First-principles data

formula; space group; case; method; remark; total energy with respect to the P-6m2 configuration with 0% unlike-atom pairs [meV atom⁻¹]
WMoS4; P-6m2; ordered P-6m2 structure with 50% unlike-atom pairs; LDA; doubtful: it includes the strain energy of another functional's geometry; -1.767
Cs2AgAuS2; Pmma; -; r²SCAN; doubtful: it includes the strain energy of another functional's geometry; 3.055